Calculated properties

We ran r2SCAN ΔSCF on r2SCAN+rVV10 geometries on a surface Ta atom (bonded to H and 3 N, and to Si of the adsorbate; level with the adsorbate-free surface's top heavy atom) beside reacted SiMe3(NMe2) (split into C4H12NSi (on Ta), CH2 (on Ta) and H (on Ta)) on bare θ-TaN(0001), ending in Ta (coverage 1.12 per nm²) (remark: its lab check passed, but had no case like this; the surface is metastable, as it has a lower form; other products may be lower) and found that its XPS chemical shift of Ta 4f7/2 from the substrate component is -0.91 eV, its initial-state term of ΔEB(Ta 4f7/2) relative to the substrate line is -0.49 eV and its Ta 4f7/2 core-level shift from the substrate line (final-state part only) is -0.42 eV.